We ran r2SCAN meta-GGA on Mg3Ir on amorphous HfO2 (remark: a learned potential made the glass; this method failed a lab check: effective work function on HfO₂) and found that its effective work function (EWF) is 3.31 eV.
When In2AlN3 in Cmc2_1 is calculated with HSE06 with spin-orbit coupling where it matters, over all directions, the conduction-band effective mass is 0.19 m_0.
When a Nb2Se(001)/AlWO4(20-1) Schottky contact is calculated with r2SCAN+rVV10 with HSE06 band edges (remark: this method failed a lab check: a barrier's change between two metals on one substrate), the n-type Schottky barrier is 0.325 eV and the p-type Schottky barrier is 2.01 eV.
When orthorhombic LaScO3 in Pnma is calculated with r2SCAN meta-GGA, the ε∞ (r2SCAN) is 4.63.
When I4/mmm Sr3Ti2O7(001) on Fd-3m Ge(110), fit 2 is calculated with r2SCAN+rVV10 with HSE06 band edges, the VBM of the film relative to the substrate is -3.39 eV and the CBM of the film relative to the substrate is -0.612 eV.
We ran dielectric-dependent PBE0 on amorphous Zr0.7Be0.3O1.7 on 4H-SiC (remark: a learned potential made the glass) and found that its theoretical Eg of the dielectric is 5.86 eV.
We ran r2SCAN+rVV10 with HSE06 band edges on a LaH2(110)/ZnGeAs2(110) Schottky contact (remark: this method failed a lab check: a barrier's change between two metals on one substrate) and found that its n-type Schottky barrier is 0.304 eV and its p-type Schottky barrier is 0.717 eV.
We ran HSE06+SOC on the AlGaN (18.75% Al)–In0.1875Al0.3125Ga0.5N heterointerface grown on Al0.1875Ga0.8125N(10−10) and found that its CBM of the second layer relative to the first layer is -0.363 eV, its theoretical band gap of the first layer is 3.62 eV and its theoretical band gap of the second layer is 3.24 eV.
When a LiPb(01-12)/KZnF3(110) Schottky contact is calculated with r2SCAN+rVV10 with HSE06 band edges (remark: this method failed a lab check: a barrier's change between two metals on one substrate), the n-type Schottky barrier is 0.848 eV and the p-type Schottky barrier is 5.53 eV.
When R-3m Sr3V2O8(0001) on P63/mmc MoTe2(0001) is calculated with r2SCAN+rVV10 with HSE06 band edges, the VBM of the film relative to the substrate is -0.547 eV and the CBM of the film relative to the substrate is 3.48 eV.
When a Na2S(111)/hexagonal BN(0001) stack is calculated with r2SCAN+rVV10 with HSE06 band edges, the VBM of the film relative to the substrate is 2.03 eV and the CBM of the film relative to the substrate is 0.101 eV.
When PbS(100) on CrSi2(10-10) is calculated with r2SCAN+rVV10, the d_min (film–substrate) is 2.23 angstrom.
We ran r2SCAN meta-GGA on K in contact with CdZnTe2(110) and found that its γ_int is -1.73 J m-2.
We ran r2SCAN meta-GGA on TaSiAs in P4/nmm and found that its enthalpy of formation is -0.5 eV atom⁻¹.
We ran r2SCAN meta-GGA on a (10-10) slab of Nb2CP MAX phase and found that its surface energy γ is 1.9 J m-2.
When Co6InGe in P4/mmm is calculated with r2SCAN meta-GGA, the enthalpy of formation is 0.1 eV atom⁻¹.
We ran r2SCAN+rVV10 with HSE06 band edges on a Si2CN4(100)/RuAl2(111) stack and found that its VBM of the film relative to the substrate is -3.30 eV and its CBM of the film relative to the substrate is 1.87 eV.
When BaAg5(11-21) on HfSe3(10-1) is calculated with r2SCAN+rVV10 (remark: this method failed a lab check: work of separation), the work of separation per unit area is 1.23 J m-2.
When PtSe2(0001) on NbSi2(0001) is calculated with r2SCAN+rVV10, the work of separation per unit area is 1.10 J m-2, the d_min (film–substrate) is 2.48 angstrom and the work function of the film minus that of the substrate is 0.870 eV.
We ran r2SCAN+rVV10 on P212121 BaSiO3(001) on P21/c ZrO2(110) and found that its work of separation per unit area is 1.26 J m-2, its d_min (film–substrate) is 2.19 angstrom and its dipole-induced potential shift at the interface is -1.68 eV.
We ran HSE06+SOC on the AlPSb (87.5% Sb)–GaSb heterointerface grown on InAs(110) and found that its CBM of the second layer relative to the first layer is -0.277 eV, its VBM of the first layer relative to the second layer is -0.548 eV, its theoretical band gap of the first layer is 1.44 eV and its theoretical band gap of the second layer is 0.619 eV.
When a ZnTe(110)/SiO2(100) [P4_12_12] stack is calculated with r2SCAN+rVV10 with HSE06 band edges, the VBM of the film relative to the substrate is 3.06 eV and the CBM of the film relative to the substrate is -2.46 eV.
When a RbAu(110)/MoSe2(0001) stack is calculated with r2SCAN+rVV10 with HSE06 band edges, the VBM of the film relative to the substrate is 1.63 eV and the CBM of the film relative to the substrate is 0.406 eV.
When Y3Zr2N4 in C2/m is calculated with r2SCAN meta-GGA, the minimal coincident interface area (MCIA) with ZnO(0001) at 2% tolerance is 163 Å² and the ε_misfit on ZnO(0001) (best simple lattice match) is 12.0 %.
We ran r2SCAN meta-GGA on beryllium in copper and found that its slope of SFE versus solute concentration is -2.20 mJ/m² per at.%, its γ_SFE (pure host metal) is 51.1 mJ/m² and its ΔV per solute atom is -2.80 Å3.
We ran r2SCAN+rVV10 on Fm-3m Pb(111) on Pbcn W2C(101) and found that its work of separation per unit area is 2.45 J m-2, its d_min (film–substrate) is 2.77 angstrom and its work function of the film minus that of the substrate is -0.578 eV.
When TiW(100) [bcc (100)] on Ca4Sb2O(001) is calculated with r2SCAN+rVV10, the d_min (film–substrate) is 3.01 angstrom and the dipole-induced potential shift at the interface is 1.18 eV.
When Ta(110) on an anatase-structured TiO2(101) substrate is calculated with r2SCAN+rVV10 with HSE06 band edges, the n-type Schottky barrier is 0.00278 eV.
We ran r2SCAN+rVV10 on Ag(111) on AlAsO4(0001) (remark: this method failed a lab check: work of separation) and found that its work of separation per unit area is 0.656 J m-2.
When monolayer WS2 stacked on monolayer HfSe2 is calculated with r2SCAN+rVV10 with HSE06 band edges, the CBM of the top layer relative to the bottom layer is 0.931 eV.
We ran an optimally tuned hybrid with spin-orbit coupling on CuCdAlTe3 in Cm and found that its theoretical electronic band gap is 1.6 eV.
When Ta(110) on AlSb(100), lattice match 2 is calculated with r2SCAN+rVV10 (remark: this method failed a lab check: work of separation), the work of separation per unit area is 2.49 J m-2.